Computed values

cubic Lu$_3$InO (#221) / r²SCAN / volume: 19.9 Å³/atom
orthorhombic HfGeSe$_3$ (#62) / r2SCAN+rVV10 / volume: 26.0 Å³/atom
tetragonal Ta$_3$Au$_4$ (#139) / r²SCAN / volume: 17.4 Å³/atom
rhombohedral Sc$_5$Hf$_3$N$_8$ (#166) / r²SCAN / volume: 11.4 Å³/atom